| crystal | case | functional | remark | initial-state contribution to the Zn 1s binding energy shift from the average over Zn atoms in the defect-free film [eV] | Zn 1s binding energy shift in the initial-state approximation, relative to the same atom without the defect [eV] |
|---|---|---|---|---|---|
| a-InGaZnO4 at a low density of 5.24 g/cm³ | Zn atom (bonded to 4 O; 3.20 Å from the defect) at an O vacancy holding one H (charge +1; as H on metal; the missing O was bonded to 1 In, 1 Ga and 1 Zn; nearest metals Zn at 1.8 Å, In at 2.0 Å, Ga at 2.8 Å, Zn at 3.0 Å and Zn at 3.3 Å) | r2SCAN meta-GGA | not checked against measurements; a learned potential made the glass; the structure isn't a minimum in HSE06; without the cell's charged background, about 0.2 eV higher per unit of positive charge; with the core hole its sign may differ | -0.14 | 0.02 |